Relaxed structures from a DFT study of Sr on Ge's site in Ge4SeS3 (P-1)

They can include metastable forms and reference structures, such as a clean host or a free molecule. Learned potentials proposed many of the starting structures, and made any amorphous part.

A periodic cell (Ge31S24Se8Sr), relaxed in r2SCAN+rVV10 with forces of up to 0.11 eV/Å left:
64
Lattice="2.3529 -11.3034 -0.0003 -11.5463 -0.0593 -0.0006 -3.515 2.8268 -10.6645" pbc="T T T"
Ge -6.887 -7.404 -9.465
Ge -1.122 -7.346 -9.521
Ge -10.371 -4.606 -9.489
Ge -8.034 -1.786 -9.413
Ge -2.227 -1.754 -9.361
Ge -11.478 1.038 -9.415
Ge -5.678 1.057 -9.35
Ge -4.532 -4.646 -9.268
S -9.258 -7.848 -9.152
S -12.715 -5.024 -9.207
S -3.492 -7.825 -9.113
S -6.972 -4.999 -9.088
S -10.421 -2.174 -9.114
S -4.621 -2.196 -9.104
S -13.86 0.636 -9.12
S -8.068 0.632 -9.084
S -9.847 -5.03 -7.097
Se -6.412 -7.807 -6.967
Se -0.602 -7.754 -7.018
S -4.177 -5.011 -6.962
S -5.138 0.62 -7.009
S -10.935 0.676 -7.048
Se -7.529 -2.151 -6.928
Se -1.788 -1.949 -6.893
Ge -9.652 -7.425 -6.793
Ge -3.937 -7.366 -6.731
Ge -7.429 -4.672 -6.725
Ge -4.995 -1.793 -6.749
Ge -10.846 -1.701 -6.734
Ge -8.573 1 -6.732
Ge -2.758 0.969 -6.739
Sr -1.317 -4.851 -6.238
Ge -9.921 -9.539 -3.989
Ge -4.159 -9.517 -3.978
Ge -7.701 -6.772 -3.972
Ge -5.291 -3.896 -4.024
Ge -8.867 -1.109 -3.97
Ge -3.059 -1.112 -4.007
Ge -1.917 -6.812 -3.818
Se -5.173 -6.408 -3.752
Ge -11.012 -3.883 -3.823
S -7.55 -9.17 -3.678
Se -10.936 -6.427 -3.679
S -2.897 -3.532 -3.697
Se -12.115 -0.765 -3.748
Se -6.362 -0.731 -3.739
S -1.773 -9.156 -3.64
S -8.696 -3.517 -3.626
S -4.643 -9.164 -1.604
S 1.166 -9.181 -1.608
S -8.032 -6.358 -1.58
S -5.754 -3.528 -1.63
S -9.265 -0.678 -1.595
S -3.464 -0.704 -1.623
S -2.304 -6.344 -1.533
S 0 -3.491 -1.547
Ge -7.027 -9.566 -1.312
Ge -1.212 -9.599 -1.262
Ge -8.122 -3.943 -1.251
Ge -2.402 -3.909 -1.3
Ge -5.831 -1.119 -1.255
Ge -4.718 -6.755 -1.235
Ge -11.633 -1.101 -1.231
Ge -10.379 -6.846 -1.1

A periodic cell (Ge31S24Se8Sr, charge +2), relaxed in r2SCAN+rVV10 with forces of up to 0.19 eV/Å left:
64
Lattice="2.3529 -11.3034 -0.0003 -11.5463 -0.0593 -0.0006 -3.515 2.8268 -10.6645" pbc="T T T"
Ge -4.792 -4.459 -9.844
Ge -1.104 -7.417 -9.459
Ge -6.806 -7.399 -9.431
Ge -10.563 -4.442 -9.443
Ge -8.034 -1.78 -9.392
Ge -2.246 -1.72 -9.378
Ge -11.439 1.068 -9.404
Ge -5.572 0.813 -9.338
S -3.369 -8.092 -9.186
S -9.178 -7.819 -9.142
S -7.011 -4.99 -9.062
S -10.446 -2.124 -9.097
S -4.668 -2.144 -9.137
S -7.994 0.613 -9.076
S -13.835 0.67 -9.1
S -1.785 -5.112 -8.913
S -3.545 -5.171 -7.645
S -9.846 -4.989 -7.159
Se -0.545 -7.762 -6.982
Se -6.216 -7.736 -6.957
S -5.076 0.517 -6.963
S -10.888 0.737 -7.035
Ge -3.671 -7.557 -6.889
Se -7.572 -2.116 -6.907
Se -1.812 -1.945 -6.899
Ge -9.584 -7.412 -6.814
Ge -7.469 -4.608 -6.693
Ge -4.997 -1.889 -6.732
Ge -10.868 -1.627 -6.663
Ge -2.675 0.917 -6.704
Ge -8.502 1.028 -6.716
Sr -1.164 -4.787 -6.013
Ge -9.905 -9.523 -3.994
Ge -4.141 -9.549 -4.003
Ge -3.05 -1.103 -4.002
Ge -7.76 -6.767 -3.927
Ge -5.359 -3.865 -3.906
Ge -8.827 -1.101 -3.939
Ge -2.023 -6.854 -3.805
S -7.54 -9.153 -3.677
Se -11.041 -6.391 -3.713
Se -5.261 -6.384 -3.661
Ge -10.997 -3.779 -3.709
S -2.93 -3.531 -3.676
Se -6.325 -0.751 -3.715
Se -12.094 -0.746 -3.735
S -1.755 -9.17 -3.646
S -8.682 -3.516 -3.562
S -4.613 -9.199 -1.629
S 1.147 -9.127 -1.617
S -9.241 -0.67 -1.572
S -3.424 -0.724 -1.623
S -8.158 -6.351 -1.527
S -2.449 -6.32 -1.494
S -5.76 -3.543 -1.549
S -0.023 -3.46 -1.465
Ge -7.005 -9.565 -1.321
Ge -1.204 -9.627 -1.302
Ge -2.463 -3.83 -1.289
Ge -4.828 -6.851 -1.193
Ge 1.025 -6.728 -1.229
Ge -8.157 -3.921 -1.18
Ge -11.607 -1.062 -1.225
Ge -5.801 -1.11 -1.211

A periodic cell (Ge31S24Se8Sr), relaxed in r2SCAN+rVV10:
64
Lattice="2.3529 -11.3034 -0.0003 -11.5463 -0.0593 -0.0006 -3.515 2.8268 -10.6645" pbc="T T T"
Sr -12.299 -7.686 -9.765
Ge -6.857 -7.434 -9.376
Ge -10.326 -4.545 -9.356
Ge -8.047 -1.759 -9.409
Ge -2.268 -1.733 -9.399
Ge -5.796 1.06 -9.355
Ge -4.493 -4.631 -9.346
Ge -11.499 1.028 -9.289
S -3.617 -7.894 -9.13
S -6.896 -5.022 -9.072
S -12.664 -4.849 -9.117
S -4.626 -2.201 -9.081
S -10.4 -2.147 -9.077
S -8.164 0.625 -9.052
S -9.286 -7.865 -9
S -13.894 0.685 -9.016
S -9.765 -5.008 -6.982
S -3.959 -5.039 -7.018
S -5.21 0.648 -6.987
Se -6.399 -7.796 -6.891
Se -7.522 -2.159 -6.931
Se -1.79 -2.065 -6.918
S -10.977 0.631 -6.949
Se -0.637 -7.726 -6.756
Ge -3.829 -7.464 -6.804
Ge -1.58 -4.621 -6.783
Ge -7.388 -4.681 -6.705
Ge -10.824 -1.772 -6.705
Ge -5.014 -1.748 -6.715
Ge -8.601 0.992 -6.674
Ge -9.69 -7.403 -6.609
Ge -2.853 1.079 -6.606
Ge -4.093 -9.528 -4.019
Ge -1.868 -6.771 -3.979
Ge -7.672 -6.722 -3.965
Ge -11.046 -3.95 -4.028
Ge -5.31 -3.877 -4.002
Ge -8.821 -1.17 -4.036
Ge -3.133 -1.109 -3.99
Ge -9.93 -9.518 -3.95
Se -12.148 -0.76 -3.822
S -7.529 -9.158 -3.728
Se -5.16 -6.389 -3.744
S -8.684 -3.558 -3.673
S -2.946 -3.504 -3.688
Se -6.333 -0.75 -3.749
S -1.743 -9.169 -3.614
Se -10.91 -6.442 -3.65
S -9.262 -0.701 -1.66
S -4.615 -9.18 -1.636
S -8.028 -6.346 -1.568
S -2.3 -6.318 -1.584
S -5.777 -3.531 -1.613
S -0.03 -3.519 -1.64
S -3.471 -0.696 -1.598
Ge -6.938 -9.552 -1.476
S 1.196 -9.179 -1.546
Ge -11.663 -1.243 -1.444
Ge -8.159 -3.922 -1.296
Ge -2.444 -3.912 -1.32
Ge -1.215 -9.592 -1.242
Ge -4.666 -6.736 -1.243
Ge -5.853 -1.122 -1.245
Ge -10.383 -6.796 -1.141

A periodic cell (Ge31S24Se8Sr, charge +2), relaxed in r2SCAN+rVV10 with forces of up to 0.15 eV/Å left:
64
Lattice="2.3529 -11.3034 -0.0003 -11.5463 -0.0593 -0.0006 -3.515 2.8268 -10.6645" pbc="T T T"
Sr -12.318 -7.764 -9.999
Ge -2.365 -1.723 -9.487
Ge -6.757 -7.442 -9.425
Ge -8.064 -1.824 -9.388
Ge -5.844 1.1 -9.411
Ge -4.435 -4.583 -9.329
Ge -11.444 0.992 -9.344
S -9.214 -7.897 -9.06
S -3.611 -7.853 -9.12
S -6.803 -5.026 -9.068
Ge -10.154 -4.768 -9.132
S -4.696 -2.14 -9.113
S -8.187 0.594 -9.057
S -13.907 0.707 -9.107
S -10.43 -2.353 -9.038
S -12.432 -5.4 -8.336
Se -0.519 -7.264 -6.953
Se -1.853 -1.941 -6.968
S -10.974 0.575 -7.006
S -5.18 0.691 -7.021
Se -6.397 -7.816 -6.919
S -9.473 -5.1 -6.857
S -4.066 -4.976 -6.942
Se -7.504 -2.176 -6.912
Ge -3.842 -7.423 -6.784
Ge -2.914 1.251 -6.842
Ge -9.484 -7.474 -6.683
Ge -7.123 -4.686 -6.659
Ge -10.849 -1.829 -6.715
Ge -5.009 -1.722 -6.738
Ge -8.606 0.954 -6.682
Ge -1.914 -4.348 -6.097
Ge -4.122 -9.507 -4.06
Ge -9.892 -9.554 -4.01
Ge -11.023 -3.965 -4.029
Ge -5.439 -3.845 -3.965
Ge -8.843 -1.198 -4.04
Ge -3.179 -1.009 -4.019
Ge -7.672 -6.759 -3.947
Ge -1.953 -6.685 -3.896
Se -12.16 -0.805 -3.895
S -7.493 -9.203 -3.78
Se -6.355 -0.735 -3.77
S -1.766 -9.082 -3.705
Se -10.962 -6.463 -3.699
Se -5.184 -6.364 -3.717
S -8.676 -3.592 -3.653
S -3.051 -3.41 -3.706
S -4.589 -9.181 -1.671
S -0.06 -3.575 -1.657
S -9.285 -0.733 -1.667
S -3.512 -0.624 -1.651
S 1.189 -9.185 -1.605
S -8.05 -6.404 -1.561
S -5.81 -3.514 -1.582
Ge -6.907 -9.56 -1.535
S -2.331 -6.284 -1.542
Ge -11.708 -1.3 -1.542
Ge -1.235 -9.528 -1.329
Ge -8.183 -3.962 -1.281
Ge -2.464 -3.884 -1.302
Ge -5.902 -1.085 -1.269
Ge -10.408 -6.814 -1.25
Ge -4.71 -6.748 -1.228

A periodic cell (Ge31S24Se8Sr), relaxed in r2SCAN+rVV10 with forces of up to 0.22 eV/Å left:
64
Lattice="2.3529 -11.3034 -0.0003 -11.5463 -0.0593 -0.0006 -3.515 2.8268 -10.6645" pbc="T T T"
Ge -1.107 -7.353 -9.527
Ge -10.297 -4.625 -9.359
Ge -8.04 -1.791 -9.432
Ge -2.231 -1.739 -9.419
Ge -11.492 1.006 -9.365
Ge -5.746 1.042 -9.437
Ge -6.909 -7.453 -9.275
Ge -4.497 -4.551 -9.214
S -3.487 -7.817 -9.143
S -12.696 -5.009 -9.076
S -10.409 -2.21 -9.077
S -13.87 0.609 -9.061
S -8.122 0.632 -9.084
S -9.222 -7.854 -9.045
S -6.913 -5.007 -8.993
S -4.62 -2.196 -9.048
S -5.213 0.679 -7.061
Se -0.608 -7.741 -7.004
S -9.803 -5.015 -6.984
S -3.972 -5.006 -6.95
S -10.952 0.612 -7.006
Se -6.357 -7.814 -6.881
Se -7.549 -2.126 -6.928
Se -1.754 -2.103 -6.918
Ge -9.677 -7.418 -6.656
Ge -3.824 -7.433 -6.742
Ge -1.568 -4.619 -6.681
Ge -10.799 -1.781 -6.693
Ge -5.052 -1.697 -6.66
Ge -8.578 0.94 -6.693
Ge -2.844 1.052 -6.673
Ge -7.446 -4.634 -6.627
Ge -4.104 -9.547 -4.106
Ge -1.888 -6.786 -4.079
Ge -7.673 -6.785 -3.989
Ge -11.108 -3.899 -3.962
Ge -5.275 -3.889 -4.016
Ge -9.905 -9.508 -3.887
S -1.771 -9.153 -3.87
Ge -8.868 -1.105 -3.948
Ge -3.109 -1.127 -3.877
Se -10.93 -6.419 -3.759
Se -5.158 -6.408 -3.803
Se -6.349 -0.762 -3.758
S -7.494 -9.184 -3.699
S -2.901 -3.558 -3.693
S -8.734 -3.51 -3.675
Se -12.135 -0.748 -3.747
S -4.564 -9.169 -1.7
S -2.293 -6.396 -1.659
S -8.015 -6.326 -1.617
S -5.795 -3.592 -1.64
S -0.036 -3.481 -1.593
S -9.265 -0.68 -1.582
S 1.33 -9.101 -1.546
S -3.464 -0.889 -1.534
Ge -6.995 -9.565 -1.346
Ge -10.357 -6.806 -1.258
Ge -4.668 -6.765 -1.324
Ge -8.171 -3.932 -1.335
Ge -2.418 -3.911 -1.333
Ge -5.803 -1.21 -1.254
Ge -11.654 -1.116 -1.275
Sr -1.55 -9.33 -0.961

A periodic cell (Ge31S24Se8Sr, charge +2), relaxed in r2SCAN+rVV10 with forces of up to 0.16 eV/Å left:
64
Lattice="2.3529 -11.3034 -0.0003 -11.5463 -0.0593 -0.0006 -3.515 2.8268 -10.6645" pbc="T T T"
Ge -2.292 -1.699 -9.589
Ge -8.072 -1.743 -9.477
Ge -1.075 -7.431 -9.373
Ge -11.464 1.016 -9.369
Ge -5.761 1.081 -9.36
Ge -10.254 -4.661 -9.308
Ge -6.966 -7.446 -9.223
S -3.488 -7.797 -9.084
Ge -4.502 -4.455 -9.092
S -10.417 -2.223 -9.086
S -4.653 -2.102 -9.115
S -13.88 0.616 -9.12
S -8.132 0.693 -9.103
S -9.276 -7.853 -9.01
S -12.667 -5.087 -9.005
S -6.917 -4.977 -8.978
Se -1.694 -2.204 -6.977
Se -7.576 -2.096 -6.979
S -10.962 0.605 -7.012
S -5.197 0.685 -7.036
Se -0.608 -7.859 -6.852
S -9.79 -5.026 -6.938
S -3.986 -4.951 -6.87
Se -6.405 -7.777 -6.833
Ge -2.794 0.936 -6.764
Ge -3.883 -7.402 -6.674
Ge -1.563 -4.7 -6.676
Ge -10.728 -1.789 -6.709
Ge -5.099 -1.693 -6.732
Ge -8.601 0.97 -6.706
Ge -9.654 -7.444 -6.605
Ge -7.432 -4.607 -6.607
Ge -2.785 -1.458 -4.612
Ge -3.883 -9.593 -3.97
Ge -7.705 -6.751 -3.975
Ge -2.013 -6.323 -3.962
Ge -5.205 -3.887 -3.98
Ge -9.055 -1.064 -4.023
Ge -9.902 -9.493 -3.871
Ge -11.054 -3.858 -3.926
Se -6.575 -0.745 -3.876
Se -12.096 -0.752 -3.762
S -7.468 -9.149 -3.694
Se -11.042 -6.365 -3.732
Se -5.208 -6.387 -3.737
S -2.736 -3.833 -3.666
S -8.709 -3.457 -3.697
S -1.565 -10.116 -3.46
S -3.715 -0.468 -2.152
S -4.511 -9.182 -1.651
S -5.742 -3.457 -1.651
S -8.05 -6.264 -1.613
S -9.342 -0.644 -1.618
S 1.392 -9.074 -1.527
S -2.3 -6.39 -1.54
S 0.071 -3.502 -1.512
Ge -8.144 -3.863 -1.363
Ge -6.01 -1.05 -1.433
Ge -7.028 -9.531 -1.343
Ge -4.708 -6.785 -1.256
Ge -10.362 -6.788 -1.249
Ge -2.293 -3.938 -1.195
Ge -0.14 -1.049 -1.234
Sr -1.456 -9.233 -0.711

A periodic cell (Ge71S54Se18Sr), relaxed in r2SCAN+rVV10:
144
Lattice="6.8548 8.5378 -10.6638 6.9353 8.5062 10.6651 10.3842 -8.4173 -10.6642" pbc="T T T"
Ge 14.566 1.164 -17.407
Ge 14.296 -0.941 -14.76
Ge 16.518 1.818 -14.751
Ge 13.104 4.724 -14.654
Ge 18.857 4.751 -14.633
S 16.613 -0.54 -14.526
Se 13.246 2.193 -14.455
S 15.475 5.073 -14.337
S 21.225 5.139 -14.333
S 11.498 -3.431 -12.251
S 13.815 -0.594 -12.334
S 10.341 2.219 -12.268
S 16.087 2.211 -12.325
S 12.611 5.023 -12.279
S 18.371 5.075 -12.262
Ge 11.411 -1.02 -11.973
Ge 13.708 1.817 -11.983
Ge 10.227 4.634 -11.985
Ge 15.999 4.658 -11.982
Ge 12.547 7.438 -11.931
Ge 18.299 7.494 -11.914
Ge 10.494 -7.34 -9.46
Ge 12.826 -4.551 -9.376
Ge 9.309 -1.677 -9.437
Ge 11.65 1.132 -9.359
Ge 8.153 3.971 -9.425
Ge 13.914 3.988 -9.423
Ge 19.718 4.022 -9.436
Ge 10.464 6.772 -9.37
Ge 16.228 6.821 -9.378
Ge 22.019 6.838 -9.387
Ge 15.023 -1.708 -9.241
Ge 17.446 1.231 -9.192
S 10.439 -4.92 -9.096
S 9.26 0.735 -9.082
S 11.543 3.551 -9.083
S 17.32 3.586 -9.052
S 8.082 6.379 -9.075
S 13.847 6.407 -9.083
S 19.628 6.432 -9.094
S 10.357 9.195 -9.089
S 16.13 9.236 -9.1
S 21.912 9.262 -9.104
S 12.708 -2.106 -9.05
S 15.035 0.752 -9.007
S 7.574 -4.973 -7.033
S 6.395 0.683 -7.02
S 12.144 0.724 -6.986
S 5.207 6.34 -7.029
S 10.991 6.364 -7.011
S 16.758 6.411 -7.018
Se 7.445 9.23 -6.977
Se 13.218 9.255 -6.952
Se 18.995 9.282 -6.96
Se 9.784 -2.083 -6.947
Se 8.622 3.572 -6.938
Se 14.382 3.619 -6.923
Ge 9.943 -4.616 -6.722
Ge 6.516 -1.721 -6.735
Ge 12.27 -1.68 -6.666
Ge 8.768 1.048 -6.706
Ge 5.368 3.945 -6.712
Ge 11.125 3.965 -6.712
Ge 16.888 4.028 -6.67
Ge 7.575 6.708 -6.686
Ge 13.358 6.726 -6.709
Ge 19.139 6.76 -6.722
Ge 9.945 9.596 -6.711
Ge 15.72 9.668 -6.733
Ge 14.501 1.102 -6.638
Ge 8.467 -1.058 -3.96
Ge 5.08 1.804 -4.006
Ge 10.808 1.893 -3.958
Ge 16.59 1.925 -3.959
Ge 18.853 4.678 -3.954
Ge 15.446 7.569 -3.961
Ge 11.931 10.285 -3.983
Ge 17.671 10.305 -3.975
Ge 14.26 13.213 -3.975
Ge 14.221 -0.994 -3.941
Ge 7.257 4.589 -3.877
Ge 13.039 4.664 -3.948
Ge 9.677 7.567 -3.89
Se 5.204 -0.721 -3.762
Se 4.038 4.943 -3.756
Se 8.648 10.651 -3.762
Se 14.432 10.694 -3.761
Se 10.969 -0.639 -3.738
Se 16.732 -0.602 -3.738
S 7.446 2.148 -3.704
S 13.184 2.254 -3.663
S 18.963 2.27 -3.674
Se 9.779 5.02 -3.726
Se 15.558 5.042 -3.736
S 12.094 7.886 -3.699
S 17.825 7.908 -3.663
S 16.629 13.564 -3.68
S 2.282 -0.677 -1.607
S 8.06 -0.668 -1.599
S 13.821 -0.593 -1.582
S 4.554 2.081 -1.635
S 10.318 2.203 -1.594
S 16.103 2.236 -1.595
S 12.644 5.068 -1.586
S 9.35 7.898 -1.556
S 14.968 7.885 -1.601
S 11.549 10.735 -1.618
S 13.77 13.537 -1.61
S 6.874 4.823 -1.544
Ge 2.179 1.737 -1.329
Ge 7.923 1.78 -1.337
Ge 13.712 1.834 -1.309
Ge 4.546 4.48 -1.266
Ge 10.26 4.627 -1.265
Ge 16.052 4.653 -1.252
Ge 12.554 7.502 -1.334
Ge 9.199 10.247 -1.274
Ge 14.9 10.295 -1.266
Ge 11.39 13.134 -1.324
Ge 13.701 15.946 -1.258
Sr 6.487 7.677 -0.979
Ge 5.868 1.099 1.225
Ge 11.65 1.137 1.217
Ge 8.165 3.938 1.231
Ge 10.46 6.832 1.167
Ge 13.981 3.958 1.274
Ge 12.815 9.626 1.287
S 8.06 6.389 1.531
S 5.792 3.522 1.591
S 11.598 3.55 1.575
S 13.877 6.382 1.564
S 10.42 9.235 1.592
S 12.712 12.041 1.579
S 8.715 3.532 3.606
S 2.957 3.463 3.657
Se 10.939 6.407 3.676
S 7.574 9.175 3.732
Se 9.797 12.057 3.725
Se 5.183 6.348 3.814
Ge 11.081 3.886 3.934
Ge 7.716 6.744 3.925
Ge 5.324 3.791 3.97
Ge 9.978 9.542 3.971
Ge 9.634 7.423 6.695

A periodic cell (Ge31S24Se8Sr), relaxed in HSE06:
64
Lattice="2.3529 -11.3034 -0.0003 -11.5463 -0.0593 -0.0006 -3.515 2.8268 -10.6645" pbc="T T T"
Ge -1.118 -7.341 -9.512
Ge -10.305 -4.616 -9.358
Ge -8.059 -1.783 -9.426
Ge -2.243 -1.731 -9.413
Ge -11.497 1.005 -9.366
Ge -5.759 1.045 -9.431
Ge -6.933 -7.447 -9.259
Ge -4.514 -4.533 -9.197
S -3.494 -7.814 -9.129
S -12.701 -5 -9.071
S -10.421 -2.207 -9.067
S -13.874 0.615 -9.058
S -8.13 0.636 -9.079
S -9.236 -7.857 -9.036
S -6.923 -5.002 -8.992
S -4.629 -2.19 -9.038
S -5.214 0.681 -7.064
Se -0.619 -7.74 -6.997
S -9.805 -5.013 -6.995
S -3.974 -5.002 -6.95
S -10.957 0.614 -7.016
Se -6.37 -7.814 -6.872
Se -7.557 -2.124 -6.931
Se -1.767 -2.1 -6.921
Ge -9.683 -7.409 -6.656
Ge -3.839 -7.422 -6.741
Ge -1.575 -4.616 -6.691
Ge -10.813 -1.774 -6.692
Ge -5.061 -1.693 -6.659
Ge -8.589 0.94 -6.7
Ge -2.849 1.047 -6.683
Ge -7.454 -4.635 -6.634
Ge -4.098 -9.542 -4.101
Ge -1.88 -6.794 -4.079
Ge -7.658 -6.796 -3.982
Ge -11.1 -3.899 -3.959
Ge -5.266 -3.889 -4.001
Ge -9.892 -9.509 -3.87
S -1.772 -9.155 -3.884
Ge -8.855 -1.114 -3.95
Ge -3.102 -1.136 -3.865
Se -10.919 -6.422 -3.763
Se -5.146 -6.41 -3.807
Se -6.338 -0.761 -3.761
S -7.484 -9.187 -3.689
S -2.898 -3.562 -3.687
S -8.731 -3.515 -3.669
Se -12.131 -0.749 -3.739
S -4.561 -9.175 -1.707
S -2.283 -6.392 -1.67
S -8.004 -6.327 -1.625
S -5.792 -3.603 -1.642
S -0.028 -3.482 -1.601
S -9.259 -0.686 -1.594
S 1.353 -9.094 -1.54
S -3.466 -0.903 -1.53
Ge -6.985 -9.575 -1.346
Ge -10.341 -6.805 -1.27
Ge -4.65 -6.775 -1.338
Ge -8.163 -3.939 -1.341
Ge -2.405 -3.914 -1.338
Ge -5.796 -1.222 -1.268
Ge -11.64 -1.121 -1.278
Sr -1.521 -9.351 -1.009

A periodic cell (Ge31S24Se8Sr, charge +2), relaxed in HSE06:
64
Lattice="2.3529 -11.3034 -0.0003 -11.5463 -0.0593 -0.0006 -3.515 2.8268 -10.6645" pbc="T T T"
Ge -2.308 -1.685 -9.568
Ge -8.085 -1.735 -9.464
Ge -1.084 -7.416 -9.375
Ge -11.469 1.024 -9.361
Ge -10.271 -4.649 -9.3
Ge -5.772 1.078 -9.342
Ge -6.976 -7.437 -9.212
S -3.488 -7.803 -9.065
Ge -4.517 -4.458 -9.097
S -10.426 -2.217 -9.073
S -4.667 -2.107 -9.098
S -13.884 0.627 -9.118
S -8.14 0.697 -9.091
S -9.282 -7.847 -8.996
S -12.68 -5.076 -8.999
S -6.925 -4.972 -8.97
Se -1.695 -2.197 -6.975
Se -7.589 -2.093 -6.972
S -10.965 0.608 -7.014
S -5.203 0.692 -7.033
Se -0.619 -7.847 -6.861
S -9.801 -5.022 -6.942
S -3.992 -4.944 -6.875
Se -6.42 -7.772 -6.826
Ge -2.811 0.947 -6.78
Ge -3.893 -7.392 -6.674
Ge -1.574 -4.701 -6.679
Ge -10.728 -1.778 -6.706
Ge -5.113 -1.681 -6.729
Ge -8.609 0.972 -6.709
Ge -9.668 -7.431 -6.603
Ge -7.449 -4.61 -6.614
Ge -2.775 -1.451 -4.603
Ge -3.876 -9.609 -3.963
Ge -7.69 -6.767 -3.972
Ge -2.007 -6.312 -3.968
Ge -5.187 -3.896 -3.976
Ge -9.031 -1.071 -4.023
Ge -9.895 -9.491 -3.859
Ge -11.051 -3.844 -3.929
Se -6.558 -0.753 -3.867
Se -12.079 -0.749 -3.772
S -7.472 -9.157 -3.688
Se -11.035 -6.355 -3.741
Se -5.191 -6.396 -3.748
S -2.718 -3.838 -3.674
S -8.706 -3.459 -3.689
S -1.564 -10.145 -3.453
S -3.725 -0.47 -2.137
S -4.508 -9.195 -1.662
S -5.734 -3.466 -1.656
S -2.295 -6.4 -1.56
S -8.035 -6.275 -1.623
S -9.331 -0.651 -1.636
S 1.407 -9.071 -1.522
S 0.073 -3.496 -1.527
Ge -8.133 -3.879 -1.367
Ge -6.008 -1.063 -1.429
Ge -7.017 -9.545 -1.349
Ge -10.349 -6.785 -1.262
Ge -4.695 -6.8 -1.273
Ge -11.67 -1.107 -1.252
Ge -2.28 -3.959 -1.22
Sr -1.439 -9.251 -0.735

A periodic cell (Ge31S24Se8Sr), relaxed in DD-RSH-CAM:
64
Lattice="2.3529 -11.3034 -0.0003 -11.5463 -0.0593 -0.0006 -3.515 2.8268 -10.6645" pbc="T T T"
Ge -1.122 -7.341 -9.524
Ge -10.303 -4.618 -9.363
Ge -8.061 -1.784 -9.436
Ge -2.244 -1.731 -9.423
Ge -11.496 1.004 -9.372
Ge -5.759 1.043 -9.438
Ge -6.935 -7.449 -9.263
Ge -4.511 -4.535 -9.198
S -3.498 -7.815 -9.133
S -12.702 -4.998 -9.076
S -10.424 -2.208 -9.07
S -13.875 0.616 -9.063
S -8.132 0.636 -9.084
S -9.24 -7.857 -9.037
S -6.924 -5.001 -8.994
S -4.631 -2.19 -9.04
S -5.214 0.683 -7.065
Se -0.622 -7.738 -6.999
S -9.806 -5.013 -6.992
S -10.956 0.614 -7.015
Se -6.373 -7.812 -6.869
S -3.972 -5.002 -6.946
Se -7.559 -2.121 -6.931
Se -1.769 -2.098 -6.921
Ge -9.683 -7.41 -6.65
Ge -3.837 -7.424 -6.737
Ge -1.572 -4.618 -6.687
Ge -10.811 -1.775 -6.688
Ge -5.059 -1.692 -6.654
Ge -8.587 0.938 -6.697
Ge -2.847 1.045 -6.681
Ge -7.453 -4.636 -6.63
Ge -4.099 -9.542 -4.106
Ge -1.881 -6.794 -4.084
Ge -7.662 -6.794 -3.987
Ge -11.102 -3.898 -3.962
Ge -5.267 -3.887 -4.005
Ge -8.858 -1.113 -3.954
Ge -9.893 -9.509 -3.873
S -1.77 -9.156 -3.887
Ge -3.102 -1.135 -3.869
Se -10.917 -6.424 -3.762
Se -5.146 -6.411 -3.807
Se -6.336 -0.764 -3.761
S -7.486 -9.187 -3.69
S -2.897 -3.561 -3.687
S -8.732 -3.515 -3.669
Se -12.127 -0.752 -3.74
S -4.559 -9.175 -1.706
S -2.28 -6.392 -1.669
S -8.003 -6.326 -1.622
S -5.791 -3.603 -1.638
S -0.025 -3.483 -1.595
S -9.257 -0.686 -1.59
S 1.351 -9.098 -1.537
S -3.46 -0.899 -1.528
Ge -6.986 -9.574 -1.34
Ge -10.341 -6.807 -1.26
Ge -4.648 -6.774 -1.329
Ge -8.165 -3.936 -1.334
Ge -2.406 -3.912 -1.331
Ge -5.793 -1.22 -1.258
Ge -11.639 -1.121 -1.269
Sr -1.521 -9.351 -1.014

A periodic cell (Ge31S24Se8Sr, charge +2), relaxed in DD-RSH-CAM:
64
Lattice="2.3529 -11.3034 -0.0003 -11.5463 -0.0593 -0.0006 -3.515 2.8268 -10.6645" pbc="T T T"
Ge -2.308 -1.686 -9.586
Ge -8.087 -1.734 -9.477
Ge -1.085 -7.418 -9.385
Ge -11.468 1.024 -9.367
Ge -10.27 -4.652 -9.303
Ge -5.771 1.078 -9.346
Ge -6.979 -7.439 -9.217
S -3.49 -7.802 -9.069
Ge -4.515 -4.455 -9.097
S -10.429 -2.218 -9.077
S -4.668 -2.102 -9.103
S -13.885 0.627 -9.124
S -8.142 0.699 -9.098
S -9.287 -7.847 -8.996
S -12.681 -5.078 -9
S -6.928 -4.971 -8.971
Se -1.695 -2.197 -6.981
Se -7.592 -2.089 -6.976
S -10.965 0.605 -7.014
S -5.202 0.692 -7.03
Se -0.623 -7.848 -6.86
S -9.801 -5.024 -6.938
S -3.992 -4.943 -6.87
Se -6.424 -7.769 -6.824
Ge -2.809 0.944 -6.781
Ge -3.891 -7.393 -6.669
Ge -1.573 -4.703 -6.674
Ge -10.725 -1.781 -6.702
Ge -5.112 -1.682 -6.727
Ge -8.609 0.972 -6.708
Ge -9.668 -7.435 -6.595
Ge -7.448 -4.609 -6.609
Ge -2.778 -1.45 -4.613
Ge -3.866 -9.602 -3.965
Ge -7.692 -6.764 -3.977
Ge -2.014 -6.322 -3.974
Ge -5.187 -3.892 -3.977
Ge -9.033 -1.067 -4.029
Ge -9.898 -9.493 -3.859
Ge -11.053 -3.849 -3.931
Se -6.556 -0.751 -3.868
Se -12.078 -0.752 -3.768
S -7.475 -9.156 -3.688
Se -11.035 -6.364 -3.741
Se -5.19 -6.397 -3.746
S -2.717 -3.84 -3.675
S -8.708 -3.455 -3.689
S -1.556 -10.144 -3.451
S -3.717 -0.467 -2.135
S -4.505 -9.195 -1.661
S -5.732 -3.463 -1.65
S -2.293 -6.402 -1.557
S -8.035 -6.275 -1.621
S -9.328 -0.65 -1.634
S 1.406 -9.075 -1.516
S 0.074 -3.498 -1.523
Ge -8.133 -3.877 -1.362
Ge -6.003 -1.056 -1.419
Ge -7.017 -9.543 -1.343
Ge -10.35 -6.787 -1.255
Ge -4.692 -6.799 -1.262
Ge -2.283 -3.959 -1.214
Ge -0.123 -1.047 -1.24
Sr -1.437 -9.249 -0.737
